Computed values

Co(acac)3 adsorbed on Co/Si-terminated CoSi2(110), acac: acetylacetonate
functional: rev-vdW-DF2
shortest bond from adsorbate C to surface Co: 2.11 Å
shortest bond from adsorbate O to surface Si: 1.79 Å
shortest bond from adsorbate C to surface Si: 1.95 Å
shortest bond from adsorbate O to surface Co: 1.98 Å
longest C-C bond length within the adsorbate: 1.52 Å
longest Co-O bond length within the adsorbate: 2.03 Å

GaAs, beryllium–vacancy defect pair (Be_Ga–Va_As), net spin 1 μB at charge +1 and 0 μB at charge 0, in a metastable form at charge +1 and 0
functional: HSE
remark: one charge is never the lowest (negative U); one vibration describes it poorly; from an extrapolated curve; such barriers missed their lab check, and real ones can be far lower
Marcus capture barrier (hole capture at charge 0): 0.14 eV

4H-SiC [P63mc, no. 186], calcium dopant on a silicon site, 4H polytype, charge +1, spin 3/2, on the quasi-cubic site of Si, about Cs symmetry
functional: r2SCAN on HSE06 geometries
remark: such values missed their lab check; a state with opposed spins is lower; the ground state is unsure; not corrected for spin contamination; values under 150 MHz may be the supercell's; D's sign means little
zero-field splitting D (spin-spin part only): -293 MHz
size of the zero-field splitting E (spin-spin part only): 90 MHz

bulk GaAs (F-43m) in which 3.12% of the arsenic sites are occupied by chlorine (impurity density 6.9×10²⁰ cm⁻³), periodic array of neutral dopants, at the undoped r2SCAN lattice, lowest competing form, site symmetry 3m
functional: r²SCAN
remark: not checked against measurements
energy relative to the preferred form with site symmetry mm2: 0.35 eV
mean nearest-neighbor distance of Cl: 2.672 Å
shortest nearest-neighbor distance of Cl: 2.550 Å
longest nearest-neighbor distance of Cl: 3.039 Å
displacement of Cl from the lattice site: 1.01 Å

first intermediate in the aqueous cleavage of the Ge-O bond of Ge(OH)3-OSiH3 (a cluster model of SiGe's oxide) by OH⁻, 4 further explicit waters, etchant at 1 mol/L, associative path; at this point: adduct
functional: B3LYP-D4/C-PCM
Ge-O distance (bond to the leaving group): 1.837 Å

clean rutile TiO2(110), ordered monolayer of the sulfonic acid C6H6O3S (R-SO3H → RSO3* + H*, R = phenyl, H* on a surface anion)
functional: rev-vdW-DF2
remark: this kind of calculation missed its lab check; sensitive to the slab's thickness; at one density or more, not every molecule is bonded to the surface; at one density or more, protons moved, so the layer isn't quite the equation's product
packing density with the lowest energy per molecule (out of 2.61, 3.49 and 5.23): 2.61 molecules/nm²

PbZrO3 [Pbam], interstitial Na
functional: DD-RSH-CAM
remark: this charge state isn't settled
distance from the Na atom to its nearest neighbour, O (charge +1): 2.14 Å
distance from the Na atom to its nearest neighbour, O (charge 0): 2.14 Å
distance from the Na atom to its nearest neighbour, O (charge -1): 2.16 Å

normal spinel MgAl2O4, strontium dopant on a magnesium site
functional: r2SCAN with HSE06 band edges + a polaron self-interaction correction
zero phonon line (electron capture at charge +1): 5.91 eV
relaxation energy (electron capture at charge +1): 1.29 eV
mean phonon energy (electron capture at charge +1): 83 meV
lower bound on the Huang Rhys factor (electron capture at charge +1): 15.5
classical barrier to nonradiative capture (electron capture at charge +1): 4.15 eV
emission width at 300 K (electron capture at charge +1): 0.80 eV

S-doped 2H-WSe2 (P63/mmc) with 2.08% of Se sites substituted (6.7×10²⁰ cm⁻³), bulk layered crystal, periodic array of neutral dopants, at the undoped r2SCAN+rVV10 lattice, no spin-orbit coupling
functional: r2SCAN on r2SCAN+rVV10 geometries
remark: the same calculation in HSE06 missed its lab check
theoretical change in the band gap on doping (between the host-like band edges): 0.001 eV

AlH(CH3)2Cl adsorbed on the Al-terminated Ni2Al3(10-11) surface
functional: r2SCAN+rVV10//rev-vdW-DF2
remark: the same calculation in rev-vdW-DF2 missed its lab check
formation energy (against Al(s), CH4(g), HCl(g) and H2(g)): -2.06 eV

surface-hydroxylated α-Al2O3(0001) with bridge-bonded OH at an areal density of 15.3 nm⁻², band of the bend of OH bonded to two Al and Ru (the 3rd highest in wavenumber of 3 such; 2 modes per cell) at the reacting site after the step O-H* + Ru(EtCp)2 → O-Ru(EtCp)* + EtCpH, 1.4 nm² cell
functional: GGA-PBEsol
remark: not checked against measurements; the product may have lower forms
infrared intensity (per cell, field normal to the surface): 41 km/mol

the transition state of the gas-phase ligand exchange HfF4 + BCl3 → HfClF3 + BCl2F, singlet path, step 1 of 2
functional: ωB97X-D3(BJ)
magnitude of the imaginary frequency: 153 cm-1
total Hirshfeld charge on the first reactant's atoms: -0.10 e

B-Nb2O5 [C2/c, no. 15], silver dopant on a niobium site
functional: r²SCAN
distance from the Ag atom to its nearest neighbour, O (charge +6): 1.96 Å
displacement of the Ag atom from the lattice site (charge +6): 0.12 Å
distance from the Ag atom to its nearest neighbour, O (charge +5): 1.98 Å
displacement of the Ag atom from the lattice site (charge +5): 0.19 Å
distance from the Ag atom to its nearest neighbour, O (charge +3): 1.97 Å
displacement of the Ag atom from the lattice site (charge +3): 0.29 Å

monoclinic ZrO2 [P21/c], Ga on Zr's site next to Si on Zr's site, charge -1, C1 symmetry, local vibrational mode: the highest of 3
functional: r²SCAN
remark: its lab check passed, but had no case like this
harmonic wavenumber: 888 cm-1
harmonic wavenumber (³⁰Si in place of ²⁸Si at the defect's Si): 877 cm-1

GeS2 with an amorphous structure, reaction Ge-S + H2 → Ge-H + H-S of one molecule with one Ge-S bond, at one 2.14 Å bond picked for a low product, with the attacked Ge bonded to 3 S, and the leaving S to 2 Ge at an angle of 104° to the bond
functional: r2SCAN+rVV10
remark: a learned potential made the glass; the attacked bond doesn't fully break
zero-point correction to the transition-state energy (relative to the free gas and the empty glass): 0.05 eV
zero-point correction to the reaction energy (from the free gas and the empty glass): 0.16 eV

hydrogenated amorphous silicon carbide (SiC:H) with 42% H (modelled as Si40C44H60), reaction Si-C + CH3OH → Si-OCH3 + H-C of one molecule with one Si-C bond, at one 1.89 Å bond picked as typical, with the attacked Si bonded to 4 C, and the leaving C to 2 H and 2 Si at angles of 105°, 107° and 115° to the bond
functional: transition-state theory on r2SCAN+rVV10
remark: not checked against measurements; the glass is a bond-switching model; may be several orders of magnitude too high; the highest of 2 saddles; rough, as the saddle's unstable mode wasn't resolved; a higher saddle may lie on the way; no tunnelling or back reaction
log10 of the rate constant in s⁻¹ (once the molecule is beside the bond, 25 °C): -41.6
log10 of the rate per bond in s⁻¹ (in equilibrium with the gas at 1 bar, 25 °C): -53.1